Task: estimate the HSE06 result for Cd5Se4S (I-4).
Answer: computed energy gap 1.59 eV

Q: What does HSE06 give for MnRbTe3Y (Cmcm, #63)?
A: The computed energy gap is 2.20 eV.

Task: estimate the GW (G0W0 from r²SCAN) result for Lu2O7Pb2 (Fd-3m, #227) (start: r²SCAN).
Answer: computed energy gap 2.47 eV

Task: estimate the HSE06 result for cubic pyrochlore cadmium niobate.
Answer: computed energy gap 3.56 eV